First-principles data

At the HSE06 level, TaWGe in P-62m shows a volume of 16 Å³/atom.